Simulation summary

With DFT (PBE), we obtain for a neutral Co vacancy in Fe4Co (I4/m) (25-atom cell) a DOS within ~0.4 eV of EF of 0.776 states/eV per atom, a near-EF spin polarization of -13.55 %, a total spin moment per cell of 57.37 Bohr magnetons and a maximum site-projected spin moment of 2.634 Bohr magnetons.

Calculations on Hg replacing Al (Hg_Al) (site 1 of 4) in ordered AlTe0.25Se0.25S0.5 (P3m1) (1-in-16 replacement) with DFT-LDA (remark: doubtful) yield a calculated largest energy gap near the Fermi level of 0.630 eV.